r2SCAN+rVV10 run on Cu2CoBr4(101) slab in No. 121, 4.9-Å-thick slab finished: conduction band minimum below the vacuum level = 4.47 eV
PBEsol run on BaCa2Mg2In2 in No. 166, Sn at the In position, substitution level 1/8 finished: density of states within about 0.4 eV of the Fermi energy = 0.587 states/eV per atom